Computed values

SrCsAs (#129) by r2SCAN => magnetic moment per atom 0.00 μB per atom
IrMn₂Te (#129) by r2SCAN => magnetic moment per atom 0.00 μB per atom
ordered MnAs₀.₅P₀.₅ (#187) by r2SCAN => magnetic moment per atom 0.00 μB per atom
Ca₉Sb₂As₄O₂ (#87) by r2SCAN => magnetic moment per atom 0.00 μB per atom
Heusler Ni2MnSb (Fm-3m) by PBE => magnetic moment per atom 1.00 μB per atom [expt.: saturation moment per atom = 0.825 μB]
MnNiZn (P4mm) by r2SCAN => magnetic moment per atom 1.47 μB per atom
Co₃MnSi₂ (#164) by r2SCAN => magnetic moment per atom 1.00 μB per atom
Al₂BaO₄ (#82) by r2SCAN => magnetic moment per atom 0.00 μB per atom
CrLaTeO₆ (#149) by r2SCAN => magnetic moment per atom 0.00 μB per atom
CaMgFeAs2 (P3m1) by r2SCAN => magnetic moment per atom 0.00 μB per atom
Mn2Ni3Ge (P4/nmm) by r2SCAN => magnetic moment per atom 1.56 μB per atom
MnLaSiF (#129) by r2SCAN => magnetic moment per atom 0.00 μB per atom
MnO (#223) by r²SCAN+U => magnetic moment per atom 0.00 μB per atom
Li₂CsCl₃ (#71) by r2SCAN => magnetic moment per atom 0.00 μB per atom
FeSrLiAs₂ (#156) by r2SCAN => magnetic moment per atom 0.00 μB per atom
diaspore (AlO₂H) by r2SCAN => magnetic moment per atom 0.00 μB per atom